Calculated properties

| Compound | Space group | Case | Functional | Result | experiment |
|---|---|---|---|---|---|
| KFePtO4 | Pmmn | - | r2SCAN+U | density 5.78 g/cm³; energy above competing phases -16 meV/atom | - |
| NaBa<sub>4</sub>Be<sub>2</sub>Zr<sub>2</sub>B<sub>6</sub>O<sub>18</sub>Cl<sub>3</sub> | P4<sub>2</sub>nm | - | r2SCAN | least principal strain coefficient in a field along the polar axis -8.0 pC/N; largest coupling of a shear thickness vibration 15.8 %; largest transverse coefficient e31,f of a clamped film 0.79 C/m²; largest harvesting figure e31,f²/ε 6.2 GPa | - |
| Co6Ni9Ga | R-3m | - | PBEsol | phonon-limited resistivity at 300 K along the best direction 3.53 μΩ cm; mean spin polarisation of a current that phonons alone scatter 95 %; size of the mean spin polarisation of a current that phonons alone scatter 95 %; largest spin polarisation along any direction of a current that phonons alone scatter 95 % | - |
| MgPdAs | I4/mmm | (112) facet | r2SCAN | surface energy 0.5 J/m² | - |
| Mo<sub>2</sub>Ir<sub>3</sub>B<sub>5</sub> | Imm2 | (101) facet | r2SCAN | surface energy 2.5 J/m² | - |
| Cu<sub>2</sub>GaAlSe<sub>4</sub> | I-4 | - | HSE06 | computed band gap 1.8 eV | CuAl0.5Ga0.5Se2 (alloy): band gap = 2.21 eV (single crystal, 10 K, from A exciton series, wavelength-modulated reflectivity) |
| C15 TaCr<sub>2</sub> | - | (331) facet, non-spin-polarized | r2SCAN+rVV10 | surface energy 4.0 J/m² | - |
| Fe<sub>7</sub>TaO<sub>12</sub> | P1 | gap: HSE06 | Meep, on r2SCAN with the gap of HSE06 | mask's difference in best focus between two pitches 7.8 nm; contrast of the mask's dense lines 99.8 % | - |
| Na<sub>2</sub>S<sub>3</sub> | Cmc2<sub>1</sub> | - | DD-r2SCANH | excess of the least direct gap over the band gap by DD-r2SCANH 0.11 eV | - |
| Ag<sub>2</sub>InBO<sub>4</sub> | I-4 | - | r2SCAN | magnetic moment 0.0 μB per atom | - |
| AlSi<sub>2</sub>S | P-3m1 | - | HSE06 | computed least direct gap 1.95 eV | - |
| NaAgTa<sub>2</sub>N<sub>4</sub> | P-3m1 | - | HSE06 | electronic permittivity 8.13; lowest optical vibration at Γ 25 cm⁻¹; highest vibration at Γ, with the longitudinal shift 746 cm⁻¹ | - |
| LiCoPd<sub>2</sub> | P-6m2 | - | r2SCAN | magnetic moment 0.6 μB per atom | - |
| MnS | P63/mmc | (21-30) surface | r2SCAN | surface energy 0.7 J/m² | - |
| CaDy2Ta2WN6 | Cmcm | (310) surface | r2SCAN | surface energy 2.1 J/m² | - |
| TlLa<sub>2</sub>VMo<sub>2</sub>O<sub>12</sub> | C2/c | - | r2SCAN, from the elastic constants | longitudinal sound speed of a polycrystal 4.67 km/s; shear sound speed of a polycrystal 2.31 km/s; Debye temperature from the elastic constants 312 K | - |